Simulation summary

| Crystal | Case | Theory | Remark | log10(A/s⁻¹) at 900 °C (ZPE term included in A) |
|---|---|---|---|---|
| hydrogenated amorphous silicon carbonitride (SiCN:H) with 39% H (modelled as Si36N22C28H54) | reaction Si-CH3 + HBr → Si-Br + CH4 of one molecule with one Si-CH3 bond, at one 1.88 Å bond picked for a low transition state, with the attacked Si bonded to 1 N and 3 C, and the leaving C to 3 H and 1 Si at angles of 106°, 112° and 116° to the bond | transition-state theory on r²SCAN+rVV10 | not checked against measurements; the glass is a bond-switching model; no tunnelling or back reaction | 12.4 |
| organosilica glass (SiCOH) with Si:CH3 = 3:2 (model composition Si27C18O45H54) | reaction Si-O + H2S → Si-SH + H-O of one molecule with one Si-O bond, at one 1.63 Å bond picked for a low transition state, with the attacked Si bonded to 3 O and 1 C, and the leaving O to 2 Si at an angle of 140° to the bond | transition-state theory on r²SCAN+rVV10 | not checked against measurements; the glass is a bond-switching model; rough, as the saddle's unstable mode wasn't resolved; no tunnelling or back reaction | 10.8 |